intermetallic SrCa$_2$LaNi (P4/mmm, no. 123) | LDA+SOC | DOS within ~0.2 eV of E$_F$ 0.828 states/eV per atom
Sr4PbTe5 (I4/m) | PBEsol | computed VBM–CBM gap 1.79 eV
Sn5SSe2Te2 (R3m) | MACE-MPA-0 (machine-learned potential) | ΔE$_f$ -0.37 eV/atom
HgCu$_2$GeS$_2$Te$_2$ (Fmm2, no. 42), (010) in-plane biaxial strain of +1.6%, no out-of-plane cell relaxation | PET-OMat-S (machine-learned potential) (remark: without LO-TO splitting) | highest Γ-point phonon frequency 281 cm-1
intermetallic MnCo$_4$Tl$_2$In (Pmmm, no. 47) | PBEsol | lowest optical-branch frequency at the BZ center (negative for an imaginary mode) 53.76 cm-1
trigonal Zr2SSeTe2 (P3m1, no. 156) | HSE06+D3(BJ) | lowest optical-branch frequency at the BZ center (negative for an imaginary mode) 33.02 cm-1
intermetallic Mo$_2$RhCu (Pmmm, no. 47) | PBEsol | ΔE$_f$ 0.01 eV/atom
W$_4$SeS$_3$Te$_4$ (Cm, no. 8) | SOGGA (remark: doubtful: it includes the strain energy of another functional's geometry) | ΔH$_{mix}$ relative to WSeTe (Pm) and WSTe (Pm) 2.039 meV atom⁻¹
barium nickel trioxide (Pm$\bar{3}$m, no. 221) | LAK | DOS within ~0.4 eV of E$_F$ 0.896 states/eV per atom | largest local magnetic moment (spin contribution) 1.045 Bohr magnetons
trigonal BaNbBiO6 (P312, #149) | HSE06 | computed minimum vertical band gap 2.981 eV | G$_H$ 32.39 GPa | VRH-averaged elastic modulus E 85.95 GPa | elastic constant C$_{11}$ 182.2 GPa | elastic constant C$_{12}$ 103.6 GPa | elastic constant C$_{13}$ 44.10 GPa
Ag$_2$TeI$_6$ (R$\bar{3}$, no. 148) | optB88-vdW | lowest optical-branch frequency at the BZ center (negative for an imaginary mode) 18.47 cm-1
B$_3$N$_2$P (I$\bar{4}$m2, no. 119), at 9 GPa | HSE06 | computed VBM–CBM gap 2.32 eV
titanium molybdenum aluminum carbide (Ti$_5$MoAl$_2$C$_4$) (P$\bar{3}$m1, no. 164) | PBEsol | DOS within ~0.4 eV of E$_F$ 0.346 states/eV per atom | G$_H$ 137.6 GPa | VRH-averaged elastic modulus E 327.6 GPa | elastic constant C$_{11}$ 376.3 GPa | elastic constant C$_{12}$ 85.57 GPa | elastic constant C$_{13}$ 88.68 GPa
InGa4P2Bi3 (R3m) | PBEsol | ΔE$_f$ -0.02 eV/atom
Zn$_3$HgS$_3$Se (R3m, no. 160) | r2SCAN | computed minimum vertical band gap 1.464 eV
intermetallic VAu$_3$Cu$_2$ (P4/mmm, no. 123), cell parameters taken from VPd$_3$Cu$_2$ | PBEsol | average nearest-neighbor distance ⟨d$_{NN}$⟩ 2.611 Å | Au-site bond length averaged over the 12 nearest neighbours 2.658 Å
Mg3Hg2O5 (C2/m) | PBEsol | lowest optical-branch frequency at the BZ center (negative for an imaginary mode) 22.72 cm-1
intermetallic Ir$_3$ZnGa$_2$ (P4/mmm, no. 123) | HSE06 | DOS within ~0.2 eV of E$_F$ 0.152 states/eV per atom | G$_H$ 110.2 GPa | VRH-averaged elastic modulus E 287.1 GPa | elastic constant C$_{11}$ 388.2 GPa | elastic constant C$_{12}$ 174.1 GPa | elastic constant C$_{13}$ 170.5 GPa
IrNiSn4 (P4/mmm) | PBEsol (remark: without LO-TO splitting) | highest Γ-point phonon frequency 185 cm-1
Ge$_3$O$_4$ (P2$_1$/c, no. 14), uniaxial [001] strain of +1.5% | r²SCAN+rVV10 | average lateral strain -0.581 %
ordered AlAs$_{0.25}$Sb$_{0.75}$ (Amm2, no. 38) | PBEsol | aggregate compressional wave velocity V$_P$ 4.876 km s⁻¹ | speed of sound (shear waves, polycrystal) 2.735 km s⁻¹ | elastic-constant Debye temperature T$_D$ 300.1 K
strontium silver tin silicide (SrAg$_2$SnSi) (I4mm, no. 107) | PBEsol | calculated density 6.777 g/cc | average nearest-neighbor distance ⟨d$_{NN}$⟩ 2.736 Å | length of lattice vector a 4.493 Å | c 10.93 Å | Ag-site bond length averaged over the 8 nearest neighbours 2.923 Å
SnCaCu$_2$SSe$_3$ (Cm, no. 8) | r2SCAN | V/N 24.8 Å³ per atom
Cd$_3$MgS$_2$Se$_2$ (R3m, no. 160) | PET-OMAD-S (machine-learned potential) | elastic constant C$_{44}$ 13.26 GPa | Hill-averaged Poisson ratio 0.370 | aggregate compressional wave velocity V$_P$ 3.987 km s⁻¹ | speed of sound (shear waves, polycrystal) 1.812 km s⁻¹ | elastic-constant Debye temperature T$_D$ 205.7 K